First-principles data

- tetragonal Y₄AsTe₃ in #139, (100) face, 9.0-Å-thick slab: N12 work function φ 2.7 eV
- rhombohedral V₂TaTiO₆ in #146, tungsten at the vanadium position (site 1 of 2), 1/8 substitution: r2SCAN meta-GGA (remark: doubtful: the average over energy may be far from the value at the Fermi level itself, and can even change the other way) near-Fermi-level density of states (DOS, window half-width ≈ 0.4 eV) 0.273 states/eV per atom
- Ge5Si4C in R3m, (11-20) surface, 7.6 Å film: r2SCAN meta-GGA average distance from each atom to its closest neighbor 2.243 Å, distance between the top and bottom atomic planes of the slab 6.785 Å, shortest interatomic distance d_min 1.850 Å
- rhombohedral Rh₄TiMg₃ in #166, (112̄0) face, 8.7-Å-thick slab: r2SCAN meta-GGA work function φ 4.3 eV
- tetragonal IrBa₂O₄ in #139, phosphorus at the iridium position, 1/5 substitution: DFT-LDA (remark: doubtful: it includes the strain energy of another functional's geometry) substitution energy E_sub -3.0 eV
- rhombohedral BiCuSeTe in #166, atomically thin sheet, 1 monolayer: HSE06+D3 average distance from each atom to its closest neighbor 2.723 Å, z_max − z_min of the atomic positions 10.83 Å, length of lattice vector a 4.219 Å
- monoclinic MoNbGe₄ in #12, (110) face, 9.3-Å-thick slab: rev-vdW-DF2 work function φ 4.9 eV
- rhombohedral NiBaSe₂O₈ in #148: PBEsol+DMFT largest lasting magnetic moment of any d shell in the paramagnetic regime 1.877 μ_B, max. d-shell μ_inst 1.912 μ_B
- tetragonal AgV₄S₈ in #119, (001) face, 4.8-Å-thick slab: r2SCAN meta-GGA (remark: doubtful: the reference from which the result counts may be unsound) γ_surf 0.1 J m-2
- YPt5Pd2 in Pbam: r²SCAN+SOC near-Fermi-level density of states (DOS, window half-width ≈ 0.4 eV) 0.944 states/eV per atom
- orthorhombic ZnAu₈Hf₂ in #71, (001) face, 6.3-Å-thick slab: mBEEF (remark: doubtful: it includes the strain energy of another functional's geometry) γ_surf 1.3 J m-2
- ZrMo2VS8 in Imm2: r2SCAN meta-GGA near-Fermi-level density of states (DOS, window half-width ≈ 0.4 eV) 0.185 states/eV per atom, near-EF spin polarization 61.17 %, maximum atom-resolved spin moment 1.003 μ_B